Calculated properties

| crystal | symmetry | theory | calculated smallest valence-to-conduction band separation at the same k-point [eV] |
|---|---|---|---|
| BiSnTe₃ | R3̄, No. 148 | HSE06 | 0.60 |